{"compound": "Ru(PhEt)(chd) adsorbed on Ru(10-15) precovered with 5.9 O per nm²", "system": "1.69 nm² cell, PhEt: ethylbenzene, chd: 1,3-cyclohexadiene", "method": "rev-vdW-DF2", "remark": "this method missed its lab check on clean surfaces; a bond is so stretched that an adsorbate may be little more than its pieces; the layer rearranges into a higher form than its reference, and a lower one may exist; an adsorbate's ring lies on the surface, and has nearly left its metal; an adsorbed state may be short-lived; the search may have missed a lower arrangement of the layer", "adsorption energy difference from the bare surface (positive if weaker) [eV]": 2.25}
{"compound": "Mo((CH3)3CN)2(N(CH3)2)2 adsorbed on Mo(321) precovered with 16.2 B per nm²", "system": "lateral cell area: 1.67 nm²", "method": "optB88-vdW//rev-vdW-DF2", "remark": "the same calculation in rev-vdW-DF2 missed its lab check on clean surfaces; an adsorbed state may be short-lived; the clean surface was searched harder than the layer", "adsorption energy difference from the bare surface (positive if weaker) [eV]": 0.45}
{"compound": "SiHCl3 adsorbed on Si-terminated NbSi2(10-12) precovered with 11.7 F per nm²", "system": "1.53 nm² cell", "method": "optB88-vdW//rev-vdW-DF2", "remark": "the same calculation in rev-vdW-DF2 missed its lab check on clean surfaces; the surface itself rearranges; the layer rearranges into a lower form than its reference; an adsorbed state may be short-lived; may include a further rebuilding of the surface", "adsorption energy difference from the bare surface (positive if weaker) [eV]": 0.00}
{"compound": "MoI4 adsorbed on Si-terminated Mo3Si(110) precovered with 14.8 H per nm²", "system": "1.35 nm² cell", "method": "RPBE//rev-vdW-DF2", "remark": "the same calculation in rev-vdW-DF2 missed its lab check on clean surfaces; the layer rearranges into a higher form than its reference, and a lower one may exist; an adsorbed state may be short-lived; it may split as it lands", "adsorption energy difference from the bare surface (positive if weaker) [eV]": 0.95}
{"compound": "Co(CH2CHCH2)(CO)3* on Si-terminated CoSi2(111) precovered by CH3* at 5.4 nm⁻²", "system": "lateral cell area: 1.49 nm²", "method": "optB88-vdW//rev-vdW-DF2", "remark": "the same calculation in rev-vdW-DF2 missed its lab check on clean surfaces; the surface itself rearranges; it binds differently on the clean surface", "adsorption energy difference from the bare surface (positive if weaker) [eV]": -1.15}
{"compound": "SiCl4 on Co/Si-terminated CoSi(100) with 6.8 preadsorbed Cl atoms/nm²", "system": "lateral cell area: 1.17 nm²", "method": "r2SCAN+rVV10//rev-vdW-DF2", "remark": "the same calculation in rev-vdW-DF2 missed its lab check on clean surfaces; the slab's lower magnetic state isn't used; it binds differently on the clean surface", "adsorption energy difference from the bare surface (positive if weaker) [eV]": 0.34}
{"compound": "COOH adsorbed on Ir(211) precovered with 1.6 (Cp) per nm²", "system": "1.82 nm² cell", "method": "r2SCAN+rVV10//rev-vdW-DF2", "remark": "the same calculation in rev-vdW-DF2 missed its lab check on clean surfaces; the clean surface's cell may differ in width", "adsorption energy difference from the bare surface (positive if weaker) [eV]": -0.06}
{"compound": "ScCp3 adsorbed on Al/Sc-terminated Al3Sc(111) precovered with 6.9 CH3 per nm²", "system": "lateral cell area: 2.03 nm²", "method": "optB88-vdW//rev-vdW-DF2", "remark": "the same calculation in rev-vdW-DF2 missed its lab check on clean surfaces; it binds differently on the clean surface", "adsorption energy difference from the bare surface (positive if weaker) [eV]": 0.67}
{"compound": "(CH3)2NNH2 adsorbed on (111)-oriented rhodium after prior adsorption of 1.9 C₅H₅ groups per nm²", "system": "lateral cell area: 1.57 nm²", "method": "RPBE//rev-vdW-DF2", "remark": "the same calculation in rev-vdW-DF2 missed its lab check on clean surfaces; the clean surface's cell may differ in width", "adsorption energy difference from the bare surface (positive if weaker) [eV]": 0.51}
{"compound": "SiH3N(CH3)2 on N(CH3)2-covered C54 TiSi2(111) (Si-terminated, initially 3.7 N(CH3)2/nm²)", "system": "lateral cell area: 1.36 nm²", "method": "rev-vdW-DF2", "remark": "this method missed its lab check on clean surfaces; an adsorbed state may be short-lived; it may split as it lands; it binds differently on the clean surface", "adsorption energy difference from the bare surface (positive if weaker) [eV]": 0.63}
{"compound": "SiH3N(CH3)2 on Ni/Si-terminated NiSi(111) with 6.9 preadsorbed Cl atoms/nm²", "system": "lateral cell area: 1.16 nm²", "method": "RPBE//rev-vdW-DF2", "remark": "the same calculation in rev-vdW-DF2 missed its lab check on clean surfaces; an adsorbed state may be short-lived; it may split as it lands", "adsorption energy difference from the bare surface (positive if weaker) [eV]": 0.43}
{"compound": "Ta(CH3)3Cl2 adsorbed on the Si-terminated TaSi2(10-12) surface pre-covered by 7.9 Cl nm⁻²", "system": "lateral cell area: 1.53 nm²", "method": "optB88-vdW//rev-vdW-DF2", "remark": "the same calculation in rev-vdW-DF2 missed its lab check on clean surfaces; the surface itself rearranges; the layer rearranges into a lower form than its reference; may include a further rebuilding of the surface; it binds differently on the clean surface", "adsorption energy difference from the bare surface (positive if weaker) [eV]": 0.50}
{"compound": "SiH2Cl adsorbed on Si-terminated MnP-type RhSi(011) (axes b < a < c) precovered with 4.4 PF3 per nm²", "system": "lateral cell area: 1.58 nm²", "method": "r2SCAN+rVV10//rev-vdW-DF2", "remark": "the same calculation in rev-vdW-DF2 missed its lab check on clean surfaces; an adsorbed state may be short-lived", "adsorption energy difference from the bare surface (positive if weaker) [eV]": 0.82}
{"compound": "Ru(Me-amd)2(CO)2 adsorbed on Al-terminated RuAl(100) precovered with 4.3 C2H5 per nm²", "system": "1.61 nm² cell, Me-amd: N,N'-dimethylacetamidinate", "method": "RPBE//rev-vdW-DF2", "remark": "the same calculation in rev-vdW-DF2 missed its lab check on clean surfaces; it binds differently on the clean surface", "adsorption energy difference from the bare surface (positive if weaker) [eV]": 0.88}
{"compound": "Ni(CH2CHCH2)Cp adsorbed on Al/Ni-terminated NiAl(110) precovered with 22.4 Ni per nm²", "system": "0.94 nm² cell", "method": "rev-vdW-DF2", "remark": "this method missed its lab check on clean surfaces; it binds differently on the clean surface", "adsorption energy difference from the bare surface (positive if weaker) [eV]": -2.55}
{"compound": "Al(C2H5)3 on Al/Ir-terminated IrAl(110) with 6.8 preadsorbed Cl atoms/nm²", "system": "lateral cell area: 1.02 nm²", "method": "RPBE//rev-vdW-DF2", "remark": "the same calculation in rev-vdW-DF2 missed its lab check on clean surfaces; an adsorbed state may be short-lived; it may split as it lands; a bond is so stretched that an adsorbate may be little more than its pieces; it binds differently on the clean surface", "adsorption energy difference from the bare surface (positive if weaker) [eV]": 0.88}